At the RPBE on r²SCAN+rVV10 geometries level, Ti adatom on freestanding pristine h-BN monolayer, biaxially stretched by 6% (remark: the same calculation in r2SCAN+rVV10 missed its lab check) shows an Eb at the lowest-energy site, relative to the free atom (positive = bound) of 0.71 eV and a transition-state energy relative to the isolated atom, for passage through the sheet of 2.44 eV.
At the PBEsol on r²SCAN geometries level, the Ir interstitial in NbC (Fm-3m) (remark: not checked against measurements; the ideal crystal is unstable in this method; it pushes an atom of C off its site) shows an E_sol(Ir) vs. bulk Ir of 7.88 eV.
According to r²SCAN, P on Ge's site next to Sb on Si's site in zinc-blende SiGe (F-43m) (an ordered alloy, charge 0) has a q_Bader(Si) averaged over 2 atoms 6.4 Å from the defect center of 0.35 e.
At the r²SCAN-D4//rev-vdW-DF2 level, the sublimation 1/2 Al2(C8H15N2)2(Et)4(s) → AlC12H25N2(g) (C8H15N2 has SMILES CCC(C)N=C1CCC[N-]1) (molecular crystal, space group P21/c, 2 formula units per primitive cell) (remark: the same calculation in rev-vdW-DF2 missed its lab check on differences between like compounds) shows a ΔH_subl at T = 298 K of 125.9 kJ mol⁻¹.